DFT results

an m-HfO2 (-101) slab in vacuum (P21/c, 8 cation layers) (H2O adsorbed on both faces, 4 per 35 Å² on each) was studied in one-shot HSE06 on r²SCAN+rVV10 orbitals and geometries (remark: this method missed its lab check; some molecules are loosely bound and turn easily; sensitive to the arrangement of H; the k-mesh can miss a band edge), where its ionisation energy I from bulk Ev (mean of top and bottom faces) equals 7.68 eV.